First-principles data

ZnPtGe in F-43m, no. 216 by DFT (r2SCAN) => density of states at the Fermi level 0.39 per eV per atom
NbSi in Cmcm, no. 63 by DFT (r2SCAN) => density of states at the Fermi level 0.51 per eV per atom
AgMgSn2Te4 in P2/m by r2SCAN+rVV10 => density of states at the Fermi level 0.20 per eV per atom
Pd7YP2 in I4/mmm, no. 139 by DFT (r2SCAN) => density of states at the Fermi level 0.44 per eV per atom